formula & case & method & calculated least direct gap [eV] & measured \\
\hline
rock-salt calcia & r2SCAN-optimized structure & HSE06 with spin-orbit coupling & 5.71 & smallest direct gap 6.88 eV (NaCl type, single crystal, 2 K, direct gap at X point) \\